Simulation summary

Crystal	Symmetry	System	Method	QTAIM atomic charge q(Mg) [e]	Magnetic moment on the Mg atom [Bohr magnetons]	Trace of the relaxation volume tensor [Å^3]	Shortest Mg-Al interatomic distance [Å]
NbAl3	I4/mmm	Mg-for-Nb substitution	r2SCAN meta-GGA	1.58	0	5.7	2.76